DFT results

compound, case, method, remark, "log₁₀ of the reaction probability per gas-surface collision at 300 °C, without blocking by the layer"
HCOOH* dissociation to COOH* + H* on CO/Mo(110) with 7.1 CO species/nm², surface cell area 1.12 nm², harmonic transition-state theory on rev-vdW-DF2, "this method missed its lab check on clean surfaces' barriers; the barrier may be too high, as the path starts above the reactants' lowest state; any barrier to entering the layer is left out", 0.0
adsorbed CH3CH(CH3)OH → adsorbed CH3CH(CH3)O + adsorbed H on Ru(0001) bearing 1.9 adsorbed chd per nm², "1.59 nm² cell, chd: 1,3-cyclohexadiene", harmonic transition-state theory on r2SCAN+rVV10//rev-vdW-DF2, "the same calculation in rev-vdW-DF2 missed its lab check on clean surfaces' barriers; any barrier to entering the layer is left out; may be too fast, as any rise to the separated fragments isn't counted", 0.0
reaction Rh(EtCp)(chd)* → Rh(chd)* + (EtCp)* on Rh(111) precovered with 10.2 H per nm², "1.57 nm² cell, chd: 1,3-cyclohexadiene", harmonic transition-state theory on r2SCAN+rVV10//rev-vdW-DF2, "the same calculation in rev-vdW-DF2 missed its lab check on clean surfaces' barriers; any barrier to entering the layer is left out; DFT didn't follow the whole path; the saddle is mainly another motion than the bond's breaking; the slab's lower magnetic state isn't used; may be too fast, as any rise to the separated fragments isn't counted", 0.0
the reaction IrH(PF3)4* → Ir(PF3)4* + H* on Ir(111) precovered with 5.0 O per nm², 1.61 nm² cell, harmonic transition-state theory on RPBE//rev-vdW-DF2, any barrier to entering the layer is left out; the saddle is mainly another motion than the bond's breaking, -30.0